{"formula": "zirconium tantalum carbide (ZrTa₂C₃)", "sg": "No. 71", "case": "(001) facet, 19.3-Å-thick slab", "xc": "DFT (PBE)", "electron work function [eV]": 4.22}
{"formula": "vanadium tungsten carbide (V₃WC₄)", "sg": "No. 221", "xc": "DFT (LDA)", "mean density of states in a window of roughly ±0.4 eV centred on EF [states/eV per atom]": 0.546}
{"formula": "Ag-Cu-Sn compound AgCu₂Sn", "sg": "No. 187", "xc": "DFT (LDA)", "mean density of states in a window of roughly ±0.2 eV centred on EF [states/eV per atom]": 0.397, "average vF [10⁵ m/s]": 9.820, "elastic modulus C11 [GPa]": 109.7, "elastic modulus C12 [GPa]": 116.3, "elastic modulus C13 [GPa]": 81.89, "elastic modulus C33 [GPa]": 165.0}
{"formula": "Cu2Sb", "sg": "P4/nmm", "case": "Sn substituting for Sb, 1 in 8", "xc": "DFT (PBEsol)", "mean density of states in a window of roughly ±0.4 eV centred on EF [states/eV per atom]": 0.289}
{"formula": "cesium rubidium chloride (Cs₅RbCl₆)", "sg": "No. 164", "case": "(101̄0) facet, 12.6-Å-thick slab", "xc": "DFT (PBEsol)", "electron affinity χ [eV]": 2.08}
{"formula": "Hf₂ZrCN₂", "sg": "No. 139", "case": "(001) facet, 6.9-Å-thick slab", "xc": "DFT (PBEsol)", "remark": "doubtful: it includes the strain energy of another functional's geometry", "surface energy γ [J/m2]": 1.54}
{"formula": "magnesium zinc oxide (Mg₂ZnO₃)", "sg": "No. 187", "case": "substitutional Cu on the Mg site (Cu_Mg) (site 2 of 3), Cu doping level: 25%", "xc": "hybrid DFT (HSE06)", "computed HOMO-LUMO gap [eV]": 1.631, "net spin magnetic moment per cell [μB]": 1, "largest on-site spin moment [μB]": 0.750}
{"formula": "AgAl3", "sg": "C2/m", "case": "(100) surface, 4.8 Å film", "xc": "DFT (PBEsol)", "remark": "doubtful: the k-mesh, or the interpolation on it, may be too coarse", "mean density of states in a window of roughly ±0.2 eV centred on EF [states/eV per atom]": 0.595}
{"formula": "copper(I) oxide", "sg": "No. 224", "case": "substitutional Mn on the Cu site (Mn_Cu), 1 out of 16", "xc": "DFT (PBEsol)", "lattice constant a [angstrom]": 4.246, "mean dopant-site bond length (CN = 2) [angstrom]": 1.877, "volumetric strain based on volume per atom [%]": 0.901}
{"formula": "sodium bismuth sulfide", "sg": "No. 166", "case": "(112̄0) facet, 8.1-Å-thick slab", "xc": "PBE+D3(BJ)", "electron affinity χ [eV]": 2.69}
{"formula": "tungsten hafnium titanium oxide (W₂HfTiO₈)", "sg": "No. 35", "xc": "DFT (PBE)", "formation energy per atom [eV per atom]": -2.46}
{"formula": "TiPt₂Te₂Se₄", "case": "nanosheet", "xc": "DFT (PBE)", "remark": "doubtful", "electron affinity χ [eV]": 4.31}
{"formula": "HZO", "sg": "No. 59", "case": "(010) facet, 5.4-Å-thick slab", "xc": "HSE06@PBE", "computed Eg^dir [eV]": 4.309}
{"formula": "zinc gallium aluminum oxide (Zn₂GaAl₃O₈)", "sg": "No. 1", "case": "neutral Zn vacancy (V_Zn) (site 1 of 2), supercell size: 28 atoms", "xc": "DFT (PBEsol)", "average outward movement of the atoms coordinating the defect site [angstrom]": 0.095, "maximum host-atom displacement Δr_max [angstrom]": 0.128}
{"formula": "GeBi2Te4", "case": "sheet, under +3% of biaxial strain in its plane", "xc": "hybrid DFT (HSE06)", "remark": "doubtful: the step to a band edge, which was taken from another method's bands, may not hold here", "electron affinity χ [eV]": 4.70}
{"formula": "HfZrS₂TeSe", "case": "nanosheet", "xc": "DFT (r2SCAN)", "remark": "doubtful: it includes the strain energy of another functional's geometry", "formation energy per atom [eV per atom]": -1.52}